DFT results

## amorphous InGaZnO4 with a low mass density of 5.53 g cm⁻³, H atom (neighbours Zn at 1.64 Å (which has 1 O), Ga at 1.70 Å (3 O); nearest O at 2.54 and 2.77 Å) at an O vacancy holding one H (charge -1; as H on metal; the missing O was bonded to 1 Ga and 2 Zn; nearest metals Zn at 1.8 Å, Zn at 2.5 Å, Ga at 2.7 Å, Zn at 3.4 Å and Ga at 3.8 Å)
HSE06 on r²SCAN geometries results
remark: such values missed their lab check, which had only other elements; a learned potential made the glass; metals trap two of the electrons, and in HSE06 such forms are almost never as stable as charge +1
²H NMR quadrupolar coupling parameter C_Q: 0.058 MHz
asymmetry η_Q of the quadrupole coupling tensor: 0.71

## alpha-quartz silica [P3221], F-Sn pair (F_i–Sn_Si), charge 0, spin 1/2, about C1 symmetry, nucleus: O with 1 Si at 1.68 Å and 1 Sn at 2.07 Å, with the most spin
r²SCAN on HSE06 geometries results
remark: HSE06, which gave the structure, may spread the hole too far; in a test radical the isotropic part was over 25% off the all-electron value
¹⁷O hyperfine coupling (A_xx + A_yy + A_zz)/3: -89.9 MHz
anisotropic part b of the ¹⁷O hyperfine interaction (A∥ = a_iso + 2b): -109 MHz